DFT results

orthorhombic Pca2_1 ZrO2 with Y and Ce on 12.5% and 6.25% of the cation sites and compensating V_O on 3.12% of the O sites, zero pressure, one Zr26Y4Ce2O62 SQS by r²SCAN+rVV10 (remark: not checked against measurements; the polar phase is strongly distorted) -> B_VRH 195 GPa, arithmetic mean of the Voigt and Reuss shear moduli 86 GPa